A sheet of HfSTe (space group C2/m) (1 layer) was studied in LDA, where its work function equals 5.17 eV. Within PBEsol, the (11-20) surface of TiTaC2 (space group R-3m) (6.2 Å film) is found to have a work function of 4.12 eV. Within PBE, the (11-20) surface of TaNbP2 (space group P-6m2) (10.0 Å film) is found to have a work function of 4.06 eV. Within LDA, the LiInO(110) surface (space group P4/mmm) (10.4 Å film) is found to have a work function of 4.25 eV. Within LDA, the WNbCN(11-20) surface (space group P3m1) (7.3 Å film) is found to have a work function of 4.22 eV. the ordered Ga0.5Al0.5Sb(11-20) surface (space group R3m) (6.5 Å film) was studied in PBEsol (remark: doubtful), where its work function equals 4.75 eV. the AlIn2Sc2N5(100) surface (space group C2/m) (18.3 Å film) was studied in r²SCAN, where its work function equals 5.21 eV. The (100) surface of NbWO4 (space group Cmmm) (7.0 Å film) was studied in PBEsol, where its work function equals 5.24 eV.